Computed values

reaction producing Al(OH)2(NH2)(H2O) plus AlF3(H2O) from Al(OH)2(NHAlF2(H2O))(H2O) and HF in aqueous medium, un-ionized molecules at 1 M in pure water, without explicit solvation; ωB97M-V/C-PCM//B3LYP-D4 (remark: checked against only a few measurements); change in Gibbs energy on reaction at 25 °C: -73.0 kJ/mol
AlAs (F-43m), in tension along [221], other stresses relaxed; DFT-PBEsol; true stress at 1% elongation: 1.15 GPa; true stress at 2.5% elongation: 2.80 GPa; true stress at 5% elongation: 5.38 GPa; true stress at 7.5% elongation: 7.70 GPa; true stress at 10% elongation: 9.71 GPa; true stress at 12.5% elongation: 11.4 GPa